Simulation summary

| compound | space group | system | functional | result |
|---|---|---|---|---|
| triclinic Hf3Zr4CN6 | P1, No. 1 | boron substituting for nitrogen (site 1 of 6), 1 in 12 | hybrid DFT (HSE06) | density of states within about 0.4 eV of the Fermi level 0.238 states/eV per atom |
| Sc3GeN | P4/mbm | - | MACE-MPA-0 (machine-learned potential) | volume 17 Å³ per atom |
| (010) orthorhombic Zr2IrPtSi2 surface | Pmn2_1, No. 31 | 13.1 Å film | DFT (r2SCAN) | work function 4.9 eV |
| orthorhombic Y2Pt5Cu5 | Pmmm, No. 47 | neutral platinum antisite on the yttrium site (6-fold site), 24-atom cell | DFT (r2SCAN) | mean outward shift of the defect site's first shell of neighbours -0.093 Å; largest shift of a host atom 0.280 Å |
| tetragonal CaAgZnSi2 | I-4m2, No. 119 | nickel substituting for silver, 1 in 5 | DFT (r2SCAN) | lattice constant a 4.155 Å; lattice constant c 10.38 Å; mean distance from the doped site to its 4 nearest neighbours 2.338 Å; change in volume per atom -2.647 % |
| (100) tetragonal La2Pd2Sn surface | P4/mbm, No. 127 | 7.8 Å film | DFT (r2SCAN) | surface energy 1.1 J/m² |
| (001) monoclinic Ti6CN3 surface | P2_1/m, No. 11 | 8.3 Å film | DFT (r2SCAN) | mean distance to the nearest neighbour 2.046 Å; distance between the film's outermost nuclei 7.321 Å; shortest distance between two atoms 1.943 Å |
| (010) orthorhombic Ca3Mg2Ga surface | Cmmm, No. 65 | 16.1 Å film | hybrid DFT (HSE06) | work function 3.0 eV |
| trigonal Ta3W3C2N4 | P3m1, No. 156 | - | DFT (r2SCAN) | density of states within about 0.4 eV of the Fermi level 0.165 states/eV per atom |
| (10-10) rhombohedral SrIrRh2Ga4 surface | R-3m, No. 166 | 6.1 Å film | HISS | calculated band gap 0.0 eV |
| monoclinic LaRuSn | C2/m, No. 12 | neutral ruthenium interstitial, 36-atom cell | HSEsol | density of states within about 0.4 eV of the Fermi level 0.415 states/eV per atom |
| Co3PdNi3 | R3 | Ag substituting for Pd, 1 in 4 | BEEF-vdW | density of states within about 0.4 eV of the Fermi level 1.148 states/eV per atom; spin polarisation near the Fermi level -70.49 %; net spin moment of the cell 28.62 μB; largest spin moment on one atom 1.753 μB |
| K2NaInBr4 | P2/m | Ni substituting for In, 1 in 4 | hybrid DFT (HSE06) | substitution energy 0.9 eV |
| cubic PtAg3 | Pm-3m, No. 221 | calcium substituting for silver, 1 in 24 | hybrid DFT (HSE06) | density of states within about 0.4 eV of the Fermi level 0.207 states/eV per atom |
| (10-10) hexagonal MgZr6Bi2 surface | P-62m, No. 189 | 6.7 Å film | DFT (PBEsol) | surface energy 1.5 J/m² |
| reidite (ZrSiO4) | I41/a | C substituting for O, 1 in 16 | hybrid DFT (HSE06) | substitution energy 8.7 eV |